First-principles data

| Formula | Space group | System | Theory | Remark | Result |
|---|---|---|---|---|---|
| single Pb adatom on the Rh(100) surface | - | - | transition-state theory on RPBE with r2SCAN+rVV10's prefactor | the same calculation in r2SCAN+rVV10 missed its lab check on barriers | per-path rate constant for hopping in the lowest-barrier direction at 25 °C 41000 s⁻¹; per-path rate constant for hopping in the lowest-barrier direction at 100 °C 1.4e+06 s⁻¹; per-path rate constant for hopping in the lowest-barrier direction at 250 °C 7.5e+07 s⁻¹; per-path rate constant for hopping in the lowest-barrier direction at 400 °C 6.9e+08 s⁻¹ |
| rutile germanium dioxide | - | substitutional Ga impurity at the Ge site next to a substitutional Ga impurity at the Ge site (Ga_{Ge}–Ga_{Ge}), charge 0, spin 1, about Cs symmetry, nucleus: Ge with 6 O at 1.82 to 1.93 Å, 1.93 Å from the atom with the most spin | DD-PBE0 on HSE06 geometries | - | germanium-73 quadrupole coupling constant (QCC) 19.2 MHz; spin-up minus spin-down electron count in the atom's Voronoi cell -0.008 electrons |
| model 3 of the SiO2/Si(001) interface | - | O atom (bonded to 2 Si at 1.60 Å with an angle of 156°; 3.2 Å from the defect's centre; 4.6 Å into the amorphous SiO2 from the other interface) at an O dangling bond (backed by one Si) with Cl in place of the O (charge 0; 5.5 Å into the amorphous SiO2 from the interface) in a stack | HSE06 ΔSCF | atoms' shifts narrowly missed their lab check; one small model of the interface | O 1s core-level shift with respect to the mean binding energy in the interior of a-SiO2 without the defect -0.13 eV |
| Pd (palladium) | Fm-3m, #225 | Ar interstitial (Ar_{i}), another low site, Ar next to 6 Pd, host Pd displaced off the lattice sites, 1.38 Å from the nearest ideal Pd site | r2SCAN | run without spin, though r2SCAN would give the crystal moments | nearest Ar–Pd separation 2.22 Å |